Computed values

Calculations on a neutral In-on-Al antisite in InGa2Al3P6 (P31m) (36-atom cell) with GGA-PBE yield a calculated widest gap near the Fermi level of 1.534 eV and a calculated gap between filled and empty levels of 1.534 eV.